Calculated properties

crystal & space group & system & functional & remark & result \\
\hline
alpha-gallium(III) oxide & #167 & arsenic incorporated on the oxygen sublattice, q = +5, As relaxed off-site to a vacancy–interstitial-like geometry, no electron–phonon scattering, defect density 1e20 cm⁻³ & PBEsol (partly with r2SCAN force constants) + T-matrix and Boltzmann transport & the same calculation in r2SCAN missed its lab check on dopants that give free carriers; the defect's scattering is probably a little low & average defect scattering rate of 1.5 THz phonons from the force-constant difference alone 83 ns⁻¹; average defect scattering rate of 2 THz phonons from the force-constant difference alone 230 ns⁻¹; average defect scattering rate of 3 THz phonons from the force-constant difference alone 330 ns⁻¹; average defect scattering rate of 4 THz phonons from the force-constant difference alone 220 ns⁻¹; average defect scattering rate of 6 THz phonons from the force-constant difference alone 250 ns⁻¹; average defect scattering rate of 8 THz phonons from the force-constant difference alone 260 ns⁻¹ \\
hydroxylated α-Al$_{2}$O$_{3}$(0001) (15.3 bridging OH/nm²) & - & band of the bend of OH bonded to two Al (the 2nd highest in wavenumber of 7 such; 2 modes per cell) at the reacting site before the step O-H* + (O)2MoF4* → (O)3MoF3* + HF (earlier: MoF6 binds at O-H and loses F as HF, then the grafted group loses F as HF to another O-H), cell covering 1.4 square nanometres & rev-vdW-DF2 & not checked against measurements & IR intensity per cell with the field normal to the surface 7.1 km/mol \\
InGaZnO$_{4}$ (amorphous) & - & Zn atom (bonded to 4 O; 3.63 Å from the defect) at an O vacancy holding one H (charge -1; as H on metal; the missing O was bonded to 1 In and 2 Ga; nearest metals Ga at 1.7 Å, Ga at 1.8 Å, In at 2.4 Å, Zn at 2.8 Å and Zn at 3.2 Å) & r2SCAN meta-GGA & not checked against measurements; a learned potential made the glass; metals trap two of the electrons, and in HSE06 such forms are almost never as stable as charge +1; without the cell's charged background, about 0.2 eV higher per unit of positive charge; with the core hole its sign may differ & Zn 1s binding energy shift in the initial-state approximation, relative to the Zn mean in the pristine film 0.03 eV; Zn 1s binding energy shift without final-state effects, relative to the same atom in the absence of the defect -0.05 eV \\
Si-C bond oxidation of Si(OH)$_{2}$F-CH$_{2}$SiH$_{3}$ (cluster model for SiC or SiCO) by aqueous H$_{2}$O$_{2}$/F⁻ & - & microsolvated by 3 additional waters, 1 M etchant with its components preassociated, oxidation via a stepwise route & B3LYP-D4/C-PCM & this method missed its lab check & free energy difference at 25 °C between the two points that fix the ωB97M-V barrier (upper minus lower) 123.3 kJ mol⁻¹ \\
Ag_Si in TiSi(210) (Si/Ti-terminated, site depth 3.4 Å) & - & b < c < a setting & r2SCAN+rVV10 on rescaled rev-vdW-DF2 geometries & the same calculation in rev-vdW-DF2 missed its lab check on pure metals & Ag_Si defect formation energy with chemical potentials from solid Ag and solid Si 2.73 eV; solute segregation energy (zero at the corresponding site 5.0 Å deep, negative where this site is more stable) 0.12 eV \\
Ru(0001)-(2×2) with 0.25 ML of O in hcp sites & - & C atom (bonded to 3 H and N; C-N 1.46 Å) of intact adsorbed SiH2(NMe2)2, surface coverage 0.99 nm⁻² & PBEsol ΔSCF on r2SCAN+rVV10 geometries & its lab check passed, but had no case like this; at best metastable, as a reacted form is lower; a bond of the surface opens & BE(C 1s) relative to the Fermi edge with single-line experimental calibration 285.05 eV \\
CoSi$_{2}$ (cobalt disilicide) & - & type-B ledge (close-packed, with a triangular microfacet as its riser) on the (111)-oriented surface, CaF2-type, no reconstruction, step one layer high & RPBE on rescaled PBEsol geometries & the same calculation in r2SCAN+rVV10 missed its lab check & isolated-step energy per unit length (extrapolated from terrace widths of 4.3 to 14.1 Å) 131.9 meV/Å \\
Si2N2O & Cmc21 & Al on Si's site next to Al on Si's site, charge +1, spin 3/2, about C1 symmetry, nucleus: Si with 1 O at 1.61 Å and 3 N at 1.71 to 1.74 Å, 1.74 Å from the atom with the most spin, mean of 2 alike & HSE06 hybrid DFT & the isotropic part lacks core polarization & ²⁹Si a$_{iso}$ 9.18 MHz; anisotropic ²⁹Si hyperfine constant b (A∥ = a + 2b) 0.22 MHz \\
the reactant complex of the gas-phase protolysis BBr3 + H2O2 → BBr2OOH + HBr & - & singlet & PBE0-D3(BJ)//ωB97X-D3(BJ) & not checked against measurements & relative enthalpy at 298 K (vs. separated reactants) -37.3 kJ mol⁻¹ \\
amorphous In-Ga-Zn oxide (In:Ga:Zn = 1:1:4) & - & 12 O atoms (those within 4 Å of the defect) at an O vacancy holding one H (charge +1; as H on metal; the missing O was bonded to 1 Ga and 2 Zn; nearest metals Ga at 1.8 Å, Zn at 2.1 Å, Zn at 2.8 Å, Zn at 3.2 Å and Zn at 3.3 Å) & r2SCAN meta-GGA & not checked against measurements; a learned potential made the glass; without the cell's charged background, about 0.2 eV higher per unit of positive charge & site-averaged initial-state O 1s CLBE shift relative to the same sites without the defect 0.14 eV \\
alpha-quartz GeO2 & P3121 & vacancy of O, net spin 0 μB at charge +2 and 1 μB at charge +1 & HSE06 hybrid DFT & one charge is never the lowest (negative U); such energies were too low in their lab check & vertical optical ionization energy, electron to the conduction band, initial charge state +1 4.58 eV; vertical photoluminescence energy for hole capture at charge +1 1.00 eV \\
Si (silicon) & - & sulfur at a substitutional site, charge +1, spin 1/2, about Td symmetry, nucleus: Si with 3 Si at 2.34 Å and 1 S at 2.44 Å, with the most spin, mean of 4 alike & HSE06 hybrid DFT & the isotropic part lacks core polarization & ²⁹Si a$_{iso}$ -25.4 MHz; anisotropic ²⁹Si hyperfine constant b (A∥ = a + 2b) -11.9 MHz \\
O vacancy near the SiO$_{2}$/polar-GaN interfaces & - & 1.2 Å into the amorphous SiO2 from interface 1, the Ga face, (0001), of GaN against SiO2, total charge 0, reaction: the O vacancy + H2 → 2 H on its cations & HISS + transition-state theory with a kT/h prefactor & one path at one site in one model; not checked against measurements & common logarithm of the forward rate coefficient in s⁻¹, with zero-point correction, at 125 °C -7.7; common logarithm of the forward rate coefficient in s⁻¹, with zero-point correction, at 400 °C 1.0; decadic logarithm of the ZPVE-corrected rate constant of the reverse reaction in s⁻¹ at 125 °C -23.0; decadic logarithm of the ZPVE-corrected rate constant of the reverse reaction in s⁻¹ at 400 °C -8.1 \\
amorphous ternary oxide containing gallium and zinc in a mole ratio of 1 to 2 & - & O atom (neighbours Zn at 1.91 Å (which has 4 O), Zn at 1.96 Å (3 O), Zn at 2.00 Å (4 O), Zn at 2.14 Å (4 O); 2.91 Å from the defect) at an O vacancy (charge +2; the missing O was bonded to 3 Zn; nearest metals Zn at 1.8 Å, Zn at 1.9 Å, Ga at 3.0 Å, Ga at 3.1 Å and Ga at 3.2 Å) & r2SCAN with half a core hole & such values missed their lab check; a learned potential made the glass; includes a lasting rearrangement of the glass & change in oxygen K-edge X-ray absorption onset energy from that of the same atom without the defect 0.28 eV; O K-edge absorption centroid shift relative to the same atom without the defect 0.18 eV \\
4H-SiC (0001) bearing a single OH on each uppermost Si atom & - & ordered monolayer of the silanetriol C7H10O3Si (O-H* + R-Si(OH)3 → O-Si(OH)2R* + H2O, R = benzyl), molecules packed at 3.49 per nm², 2 to a cell & rev-vdW-DF2 & this kind of calculation missed its lab check; on the hexagonally stacked one of this polytype's two terraces; the silanes aren't cross-linked & film thickness from the topmost atom of the uncoated substrate to the topmost atom of the monolayer, ignoring hydrogen 6.7 angstrom \\
the reactant complex of the gas-phase oxidative addition Rh(MeCp) + CH4 → RhH(MeCp)(CH3) & - & triplet & ωB97M-V//ωB97X-D3(BJ) & not checked against measurements & relative enthalpy at 298 K (vs. separated reactants) -38.3 kJ mol⁻¹ \\
the aqueous equilibrium [Ca(C5H7O2)(H2O)5]⁺ ⇌ [Ca(C5H7O2)(OH)(H2O)3] + H2O + H⁺ & - & ligand, in any protonation state: acetylacetonate & ωB97M-V/C-PCM//B3LYP-D4 with no outer waters and a literature proton hydration energy & the same calculation in ωB97M-V/SMD missed its lab check & pK_a at 25 °C 16.3 \\
bare (111)-oriented nickel surface & - & ordered monolayer of the alkyne C8H6 (R-C≡CH → RCC* + ½ H2, R = phenyl), molecules packed at 3.21 per nm², 1 to a cell & rev-vdW-DF2 & this kind of calculation missed its lab check & film thickness from the topmost atom of the uncoated substrate to the topmost atom of the monolayer, ignoring hydrogen 4.9 angstrom \\
HF attack on cluster-modeled low-k organosilicate (Si(CH$_{3}$)F$_{2}$-OSiH$_{3}$) in water with Si-O bond rupture & - & associative pathway, 3 additional explicit waters, etchant concentration 1 mol/L & DLPNO-CCSD(T)/CBS//B3LYP-D4 plus ωB97M-V/SMD solvation & this method missed its lab check & ΔG$_{RC}$ relative to isolated reactants (T = 25 °C) 37.0 kJ mol⁻¹; ΔG$_{TS1}$ vs. isolated reactants (Si–F bond making plus 2 H transfers, T = 25 °C) 63.7 kJ mol⁻¹; G(first intermediate, adduct) − G(separated reactants) at 25 °C 52.5 kJ mol⁻¹; Gibbs free energy of the second transition state (H transfer) relative to the separated reactants at 25 °C 60.2 kJ mol⁻¹; G$_{rel}$ of intermediate 2 (adduct, 25 °C, reference: reactants at infinite separation) 51.4 kJ mol⁻¹; relative Gibbs energy of TS3 (Si-O scission, 25 °C, separated reactants = 0) 51.4 kJ mol⁻¹ \\
a free-standing (100) film of 6 cation layers cut from antipolar orthorhombic (Pbca) Hf0.5Zr0.5O2 & - & indexed on a 10.0 × 5.2 × 5.1 Å cell, Hf and Zr in alternate planes, with 3 H2O taken up on each face per 27 Å² cell & r2SCAN on r2SCAN+rVV10 geometries & the same calculation in r2SCAN+rVV10 missed its lab check; the bare film is only metastable & adsorption energy per H$_{2}$O relative to the bare film (negative if favorable) -1.364 eV \\
amorphous ternary oxide containing indium and zinc in a mole ratio of 2 to 1 & - & O atom (of a hydroxyl; neighbours Zn at 2.05 Å (which has 4 O), In at 2.21 Å (5 O), In at 2.26 Å (4 O); H at 0.975 Å; 0.97 Å from the defect) at interstitial H (charge -1; as a hydroxyl; nearest metals Zn at 2.5 Å, Zn at 2.6 Å, Zn at 2.6 Å, In at 2.7 Å and In at 2.8 Å) & r2SCAN meta-GGA & such values missed their lab check; a learned potential made the glass; it may ionize in a larger cell; metals trap two of the electrons, and in HSE06 such forms are almost never as stable as charge +1 & ¹⁷O quadrupole coupling constant (C_Q) -6.45 MHz; electric field gradient asymmetry parameter 0.59 \\
the reaction Rh(acac)(CO)2* → Rh(CH3C(O)CHC(CH2)O)(CO)2* + H* on Rh(111) precovered with 15.9 Zn per nm² & - & 1.57 nm² cell, acac: acetylacetonate & rev-vdW-DF2 & this method missed its lab check on clean surfaces' barriers & activation energy from the adsorbed reactant 1.38 eV; E$_{TS}$ relative to the gas-phase reactant 0.52 eV \\
NbAl$_{3}$ (niobium trialuminide) & #139 & bismuth incorporated on the niobium sublattice & PBEsol on r2SCAN geometries & not checked against measurements & dissolution energy of Bi with elemental bulk Bi and Nb as reference states 5.47 eV \\
H$_{2}$ adsorbate on RhSi(011) in the MnP structure type (axis setting b < a < c), Si-terminated and precovered with 12.6 Si atoms per nm² & - & 1.58 nm² of surface per periodic cell & rev-vdW-DF2 & this method missed its lab check on clean surfaces; the search may have missed a lower arrangement of the layer & adsorbate binding energy (negative = attractive) -0.07 eV; coverage-induced change in adsorption energy from the clean surface (positive if weaker) -0.02 eV \\
bixbyite In2O3 & Ia-3 & Zn on In's site next to Zn on In's site, charge -1, spin 1/2, on the In site with 6 O at a mean 2.18 Å and the In site with 6 O at a mean 2.19 Å, about C1 symmetry, nucleus: Zn with 6 O at 2.07 to 2.25 Å, part of the defect, 2.07 Å from the atom with the most spin & PBEsol on HSE06 geometries & this charge is never the stable one; the sign means little, as η is near 1 & ⁶⁷Zn electric quadrupole coupling e²qQ/h 4.49 MHz \\
amorphous In-Ga-Zn oxide (In:Ga:Zn = 1:4:1) & - & Ga atom (with a share of the trapped electrons; neighbours O at 1.86, 1.87 and 2.03 Å; nearest metal Ga at 2.60 Å; 2.44 Å from the defect) at interstitial H (charge -1; as a hydroxyl; nearest metals Ga at 2.4 Å, Ga at 2.4 Å, Ga at 2.5 Å, In at 2.6 Å and Ga at 2.8 Å) & r2SCAN meta-GGA & not checked against measurements; a learned potential made the glass; metals trap two of the electrons, and in HSE06 such forms are almost never as stable as charge +1; includes a lasting rearrangement of the glass; without the cell's charged background, about 0.2 eV higher per unit of positive charge; with the core hole its sign may differ & Ga 1s binding energy shift in the initial-state approximation, relative to the Ga mean in the pristine film -0.03 eV; Ga 1s binding energy shift without final-state effects, relative to the same atom in the absence of the defect 0.21 eV \\
Rh$_{2}$Si & #62 & Co$_{2}$Si structure with b < a < c, under uniaxial tensile stress in the [100] direction & GGA-PBEsol & - & tensile stress (true) at 1% extension 1.28 GPa; tensile stress (true) at 2.5% extension 2.91 GPa; tensile stress (true) at 5% extension 4.80 GPa; tensile stress (true) at 7.5% extension 6.16 GPa; tensile stress (true) at 10% extension 7.19 GPa; tensile stress (true) at 12.5% extension 8.44 GPa \\
wurtzite AlN & P63mc & Si on Al's site next to a vacancy of Al, charge +1, spin 3/2, about C1 symmetry, nucleus: Al with 4 N at 1.87 to 1.92 Å, 5.05 Å from the atom with the most spin & r2SCAN on HSE06 geometries & the ground state is unsure & e²qQ/h of ²⁷Al -2.99 MHz; spin density integrated over the atom's Voronoi cell -0.002 electrons \\
reaction Mo(PhEt)* + O* → Mo* + cyclo[C(CH2CH3)(O)CHCHCHCHCH]* on Mo(321) & - & PhEt: ethylbenzene & harmonic transition-state theory on RPBE//rev-vdW-DF2 & an adsorbate's ring lies on the surface, and has nearly left its metal; the saddle is only one stage's, and another may be higher; the barrier may be too low, as DFT didn't follow the whole path; DFT didn't follow the whole path & log10 of the forward rate constant in s⁻¹ at 200 °C, per site at unit coverages -13.2; log10 of the forward rate constant in s⁻¹ at 300 °C, per site at unit coverages -8.7; log10 of the forward rate constant in s⁻¹ at 400 °C, per site at unit coverages -5.5 \\
monolayer AgSbP$_{2}$S$_{6}$ with a CuInP$_{2}$S$_{6}$-type structure & - & high-symmetry nonpolar form, relaxed lattice & DFT-LDA & not checked against measurements & total energy referenced to the polar configuration 13.43 meV per 10-atom cell \\
amorphous In-Ga oxide (In:Ga = 1:5) & - & Ga atom (bonded to 5 O; 2.99 Å from the defect) at interstitial H (charge -1; as H on metal; nearest metals Ga at 1.6 Å, In at 2.1 Å, Ga at 3.0 Å, Ga at 3.0 Å and Ga at 3.3 Å) & r2SCAN meta-GGA & not checked against measurements; a learned potential made the glass; usually not the lowest form at this charge; without the cell's charged background, about 0.2 eV higher per unit of positive charge; with the core hole its sign may differ & Ga 1s binding energy shift in the initial-state approximation, relative to the Ga mean in the pristine film -0.12 eV; Ga 1s binding energy shift without final-state effects, relative to the same atom in the absence of the defect -0.07 eV \\
alpha-AlF$_{3}$ (01-12), 6-fold coordinated site & - & ligand transfer F* + AlCl(CH3)2 → Cl* + AlF(CH3)2, which hands Cl to a top Al atom (originally bonded to 6 F; already with 2 Cl in place of as many F), simulation cell with a 1.92 nm² cross-section parallel to the surface & rev-vdW-DF2//r2SCAN+rVV10 & not checked against measurements; the ligand ends on another atom & ΔE$_{rxn}$ (separated reactants → separated products) 0.12 eV \\